{"formula": "Ba3Au4Sb4", "sg": "C2/m", "xc": "r2SCAN+rVV10", "ħω_p [eV]": 2.03, "v_F,rms [×10⁵ m/s]": 5.03, "ρ·λ [×10⁻¹⁶ Ω m²]": 67.1, "smallest intraband plasma frequency [eV]": 1.56, "largest intraband plasma frequency [eV]": 2.43, "resistivity scaling figure of merit ρλ for the best axis [×10⁻¹⁶ Ω m²]": 46.6}
{"formula": "NiTa3S6", "sg": "P6322", "xc": "r²SCAN", "average partial charge on nickel by Bader partitioning [e]": 0.79, "average partial charge on tantalum by Bader partitioning [e]": 1.72, "average partial charge on sulfur by Bader partitioning [e]": -0.99}
{"formula": "ordered YAs0.2P0.8", "sg": "Immm", "xc": "r²SCAN", "avg. Bader vol. (Y) [Å³]": 15.1, "avg. Bader vol. (As) [Å³]": 32.5, "avg. Bader vol. (P) [Å³]": 31.2}
{"formula": "Co3CrO8", "sg": "Cc", "xc": "r2SCAN+U", "m*_DOS (electrons) [mₑ]": 6.2, "effective conduction band density of states (300 K) [cm^-3]": 3.8e+20, "ΔE to next CB (same spin) [eV]": 0.55, "valence-band hole effective mass [mₑ]": 4.5, "hole DOS effective mass [mₑ]": 6.0, "valence band effective density of states N_v at 300 K [cm^-3]": 3.7e+20}